Simulation summary

## melt-quenched amorphous silicon phosphorus potassium oxide (Si0.68P0.2K0.12O1.92)
r2SCAN+rVV10 results
remark: a learned potential made the glass; this method failed its lab check; its conductivities tend to be low
thermal conductivity (Allen-Feldman, 300 K): 0.720 W/mK
thermal diffusivity α at room temperature: 0.426 mm²/s

## non-crystalline Hf–Y–O (22.4 at.% Hf, 13.1 at.% Y and 64.5 at.% O)
r2SCAN with HSE06's shift results
remark: a learned potential made the glass
computed band gap energy by the Tauc method: 5.449 eV
index of refraction at 633 nm: 2.054